Simulation summary

1. tetragonal Sc₂MgGeN₄ (No. 121), -1.5% [100] uniaxial strain, lateral dimensions fixed: HSE06 mean distance to the nearest neighbour 1.957 Å, shortest distance from Ge to its first shell of neighbours 1.875 Å, longest distance from Ge to its first shell of neighbours 1.875 Å
2. orthorhombic NiZr₃O (No. 63), +1% [100] uniaxial strain, lateral dimensions fixed: r2SCAN mean distance to the nearest neighbour 2.375 Å, shortest distance from Ni to its first shell of neighbours 2.659 Å, longest distance from Ni to its first shell of neighbours 2.670 Å
3. orthorhombic InSb (No. 63), under biaxial strain of +2% in the (100) plane, other dimensions fixed: r2SCAN mean distance to the nearest neighbour 2.981 Å, shortest distance from In to its first shell of neighbours 3.037 Å, longest distance from In to its first shell of neighbours 4.063 Å
4. monoclinic AlGa₂In₄As₇ (No. 5), under biaxial strain of +1.6% in the (001) plane, other dimensions fixed: HSE06 mean distance to the nearest neighbour 2.541 Å, shortest distance from In to its first shell of neighbours 2.650 Å, longest distance from In to its first shell of neighbours 2.669 Å
5. B2 InRh, +1.5% [111] uniaxial strain, lateral dimensions fixed: r2SCAN mean distance to the nearest neighbour 2.784 Å, shortest distance from Rh to its first shell of neighbours 2.784 Å, longest distance from Rh to its first shell of neighbours 2.821 Å
6. monoclinic C₆NH₆Br₃ (No. 11), under biaxial strain of -3% in the (001) plane, other dimensions fixed: r2SCAN+D3(BJ) mean distance to the nearest neighbour 1.297 Å, shortest distance from H to its first shell of neighbours 1.035 Å, longest distance from H to its first shell of neighbours 1.084 Å
7. CaCu5-type Co₅Y, sheared by +1.5% between the [112̄0] and [11̄00] axes: PBEsol mean distance to the nearest neighbour 2.454 Å, shortest distance from Co to its first shell of neighbours 2.381 Å, longest distance from Co to its first shell of neighbours 2.430 Å
8. rhombohedral Pd₂RuSi₄ (No. 166), at the lattice parameters of RuNi₂Si₄: r2SCAN mean distance to the nearest neighbour 2.325 Å, mean distance from the Pd site to its 8 nearest neighbours 2.405 Å
9. orthorhombic AlLa₂Si₂ (No. 71), at the lattice parameters of Sc₂AlSi₂: r2SCAN mean distance to the nearest neighbour 2.569 Å, mean distance from the La site to its 15 nearest neighbours 3.132 Å
10. orthorhombic Cu₄AgCo₃ (No. 25), at the lattice parameters of Pt₃AgCu₄: PBEsol mean distance to the nearest neighbour 2.530 Å, mean distance from the Co site to its 12 nearest neighbours 2.646 Å
11. triclinic AlPdCl₆ (No. 2), at the lattice parameters of PdGaCl₆: r2SCAN mean distance to the nearest neighbour 2.321 Å, mean distance from the Al site to its 6 nearest neighbours 2.345 Å
12. orthorhombic Sn₄PdRhBa₂ (No. 38), under biaxial strain of +3% in the (100) plane, other dimensions fixed: r2SCAN mean distance to the nearest neighbour 2.979 Å, shortest distance from Pd to its first shell of neighbours 2.813 Å, longest distance from Pd to its first shell of neighbours 2.821 Å
13. orthorhombic Ir₂Nb₃Zr₃ (No. 25), sheared by +2.25% between the [100] and [001] axes: r2SCAN mean distance to the nearest neighbour 2.675 Å, shortest distance from Nb to its first shell of neighbours 2.595 Å, longest distance from Nb to its first shell of neighbours 3.253 Å
14. monoclinic PbHgMg₄Se₄Te₂ (No. 8), under biaxial strain of +3% in the (010) plane, other dimensions fixed: HSE06 mean distance to the nearest neighbour 2.700 Å, shortest distance from Te to its first shell of neighbours 2.822 Å, longest distance from Te to its first shell of neighbours 3.179 Å
15. In2Al2AsSb3 (Fmm2), on the lattice of Ga2Al2AsSb3: r2SCAN mean distance to the nearest neighbour 2.522 Å, mean distance from the In site to its 4 nearest neighbours 2.684 Å
16. trigonal Sn₄S₆SeTe (No. 156), at the lattice parameters of Zr₄S₆SeTe: r2SCAN+rVV10 mean distance to the nearest neighbour 2.622 Å, mean distance from the Sn site to its first shell of neighbours 2.603 Å
17. tetragonal HfSiSe (No. 129), under biaxial strain of +2% in the (100) plane, other dimensions fixed: r2SCAN mean distance to the nearest neighbour 2.708 Å, shortest distance from Si to its first shell of neighbours 2.575 Å, longest distance from Si to its first shell of neighbours 2.798 Å
18. Cs2Rb2AgAuP2 (C2), +3.6% shear strain between [010] and [100]: HSE06 mean distance to the nearest neighbour 3.001 Å, shortest distance from P to its first shell of neighbours 2.405 Å, longest distance from P to its first shell of neighbours 2.452 Å
19. trigonal Ni₉Pt₂Co (No. 164), under biaxial strain of +1% in the (0001) plane, other dimensions fixed: PBEsol mean distance to the nearest neighbour 2.489 Å, shortest distance from Co to its first shell of neighbours 2.474 Å, longest distance from Co to its first shell of neighbours 2.544 Å
20. AgCNS (C2/c), +2.25% shear strain between [100] and [010]: r2SCAN mean distance to the nearest neighbour 1.525 Å, shortest distance from Ag to its first shell of neighbours 2.116 Å, longest distance from Ag to its first shell of neighbours 2.129 Å
21. Zn3SSeTe (Imm2), +3% uniaxial strain along [010], other dimensions held: r2SCAN mean distance to the nearest neighbour 2.465 Å, shortest distance from Se to its first shell of neighbours 2.481 Å, longest distance from Se to its first shell of neighbours 2.499 Å
22. triclinic Ta₂NiCl₁₂ (No. 2), -3.6% [100] uniaxial strain, lateral dimensions fixed: r2SCAN+rVV10 mean distance to the nearest neighbour 2.326 Å, shortest distance from Ta to its first shell of neighbours 2.258 Å, longest distance from Ta to its first shell of neighbours 2.459 Å
23. CuGa2PS2 (I-4m2), +4.5% uniaxial strain along [001], other dimensions held: HSE06 mean distance to the nearest neighbour 2.358 Å, shortest distance from S to its first shell of neighbours 2.349 Å, longest distance from S to its first shell of neighbours 2.381 Å
24. tetragonal Al₁₀RhCuNi₈ (No. 139), under biaxial strain of +4.5% in the (001) plane, other dimensions fixed: r2SCAN mean distance to the nearest neighbour 2.558 Å, shortest distance from Ni to its first shell of neighbours 2.547 Å, longest distance from Ni to its first shell of neighbours 2.569 Å